{"compound": "4H-silicon carbide", "system": "substitutional Cl impurity at the C site (ClC), 4H polytype, charge 0, Cs symmetry, atom: the defect's Cl, with 4 Si as neighbours", "method": "DFT-r2SCAN", "single-atom (Einstein) wavenumber (stiffest axis, with all other atoms held) [cm-1]": 299, "single-atom (Einstein) wavenumber (middle axis, with all other atoms held) [cm-1]": 285, "single-atom (Einstein) wavenumber (softest axis, with all other atoms held) [cm-1]": 239}